Computed values

According to GGA-PBEsol, Co2InAg3Au4 in Amm2 (remark: not the ground state) has a formation energy per atom of 0.07 eV/atom.
At the HSE level, indium phosphate (InPO4) in No. 180 shows a formation energy per atom of -2.09 eV/atom.
At the r²SCAN level, TaFe4Au in No. 216 (remark: doubtful) shows a formation energy per atom of -0.02 eV/atom.
According to HSE, V4W in No. 87 has a formation energy per atom of -0.03 eV/atom.
According to BLYP, V4CrSe4 in I4/m (remark: doubtful: it includes the strain energy of another functional's geometry) has a formation energy per atom of -0.55 eV/atom.
According to RPA@PBEsol, TiFePt2 in No. 139 (remark: doubtful: it includes the strain energy of another functional's geometry) has a formation energy per atom of -0.76 eV/atom.
According to WC, Zr3TiC2Pb2 in No. 156 has a formation energy per atom of -0.74 eV/atom.
At the HSE level, FeIr4Al3 in No. 123 shows a formation energy per atom of -0.98 eV/atom.
At the DFT-LDA level, C14H12Ag2F6N4O4 in No. 2 (remark: doubtful: it includes the strain energy of another functional's geometry) shows a formation energy per atom of -0.65 eV/atom.
At the PET-OMat-S (machine-learned potential) level, Al3As2Sb in No. 164 shows a formation energy per atom of -0.12 eV/atom.
According to HSE06+D3(BJ), VTi2S2Se4 in No. 156 (remark: doubtful: it includes the strain energy of another functional's geometry) has a formation energy per atom of -1.07 eV/atom.
According to HSE, La2Pt2Pd2P3 in No. 119 has a formation energy per atom of -1.36 eV/atom.
At the r2SCAN+rVV10 level, HfPtS3Te in No. 156 shows a formation energy per atom of -1.12 eV/atom.
At the DFT-LDA level, In2Ga2NSb3 in No. 156 shows a formation energy per atom of 0.18 eV/atom.
At the MACE-MPA-0 (machine-learned potential) level, BaSc2Te4O12 in No. 2 shows a formation energy per atom of -2.12 eV/atom.
At the r²SCAN level, Mo2Co3Ni3 in P-6m2 shows a formation energy per atom of 0.07 eV/atom.
At the r²SCAN level, Sn2Zn3Se2Te3 in No. 12 shows a formation energy per atom of -0.31 eV/atom.
At the DFT-LDA level, RePt6Zn in P4/mmm (remark: doubtful: it includes the strain energy of another functional's geometry) shows a formation energy per atom of -0.19 eV/atom.
At the GGA-PBEsol level, Sr2CaCl6 in C2/m shows a formation energy per atom of -2.45 eV/atom.
According to HSE, TiNi4Au in F-43m (remark: doubtful: it includes the strain energy of another functional's geometry) has a formation energy per atom of -0.21 eV/atom.
According to PBEsol+D3, Cd2SnO4 in Pbam (remark: doubtful: it includes the strain energy of another functional's geometry) has a formation energy per atom of -1.46 eV/atom.
According to GAM, AgGa6Sn in No. 123 has a formation energy per atom of -0.15 eV/atom.
According to GGA-PBEsol, Ba2Mg2AgAu3Zn2 in No. 5 has a formation energy per atom of -0.42 eV/atom.
According to AM05, Cr2Fe in Fmmm (remark: doubtful: it includes the strain energy of another functional's geometry) has a formation energy per atom of 0.04 eV/atom.
At the r²SCAN level, Fr3RbK2Bi2 in No. 156 shows a formation energy per atom of -0.48 eV/atom.
According to GGA-PBEsol, Cu2InSn in No. 59 (P21/m before relaxation) has a formation energy per atom of -0.02 eV/atom.
At the SevenNet-0 (machine-learned potential) level, BaCu4Se3 in Cmcm shows a formation energy per atom of -0.61 eV/atom.
At the r²SCAN level, BaMgSi in P63/mmc shows a formation energy per atom of -0.38 eV/atom.
At the GGA-PBEsol level, Pb3Zn3Se5Te in No. 156 shows a formation energy per atom of -0.40 eV/atom.
According to AM05, Sc2Al3P3S3 in Pmm2 (remark: doubtful: it includes the strain energy of another functional's geometry) has a formation energy per atom of -0.98 eV/atom.
According to r²SCAN, Ti4RuPd in No. 123 has a formation energy per atom of -0.52 eV/atom.
At the rev-vdW-DF2 level, Ag2AsF8 in No. 12 shows a formation energy per atom of -1.68 eV/atom.